Calculations on ordered Si<sub>0.5</sub>Sn<sub>0.5</sub> (001) (space group Fmmm, #69) (hydrogen-terminated film, 21.9 Å thick) with r²SCAN+SOC (remark: doubtful: so small a gap may close between the k-points) yield a calculated E<sub>g</sub> of 0.0 eV.
Calculations on a free-standing 2D crystal of MgGe<sub>2</sub>I<sub>6</sub> (space group C2/m, #12) (number of layers: 1) with r²SCAN+rVV10 yield a calculated E<sub>g</sub> of 2.6 eV.
With HSE06, we obtain for ScInSe<sub>2</sub> (11-20) (space group R3m, #160) (thickness t = 3.8 Å) a calculated E<sub>g</sub> of 2.7 eV.
Experiment gives bulk UIr2Si2 (CaBe2Ge2 type, P4/nmm) a band gap of 0 eV (a metal, no gap). Calculations on UIr<sub>2</sub>Si<sub>2</sub> (100) (space group P4/nmm, #129) (thickness t = 4.1 Å) with HSE06 (remark: not the ground state) yield a calculated E<sub>g</sub> of 0.0 eV.
With HSE06, we obtain for Mg<sub>4</sub>AuZn<sub>3</sub> (10-10) (space group R-3m, #166) (thickness t = 5.3 Å) a calculated E<sub>g</sub> of 0.0 eV.
Calculations on UIrSn (10-10) (space group P-62m, #189) (thickness t = 6.3 Å) with HSE06 yield a calculated E<sub>g</sub> of 0.0 eV.
Calculations on SrCo<sub>4</sub>Ge<sub>6</sub> (space group I-42m, #121) with HSE06 yield a calculated E<sub>g</sub> of 0.0 eV.
With HISS, we obtain for AlBN<sub>2</sub> (space group Pc, #7) a calculated E<sub>g</sub> of 4.6 eV.
With r2SCAN, we obtain for calcium chromate (space group Imma, #74) a calculated E<sub>g</sub> of 2.7 eV.
With r2SCAN, we obtain for Ta<sub>3</sub>W<sub>2</sub>Mo (space group P2/m, #10) a calculated E<sub>g</sub> of 0.0 eV.
With HSE06, we obtain for MgPb<sub>3</sub>SnS<sub>5</sub> (11-20) (space group R3m, #160) (thickness t = 4.0 Å) a calculated E<sub>g</sub> of 2.6 eV.
Calculations on Cs<sub>2</sub>NaTiCl<sub>6</sub> (110) (space group Fm-3m, #225) (thickness t = 10.9 Å) with HSE06 yield a calculated E<sub>g</sub> of 2.3 eV.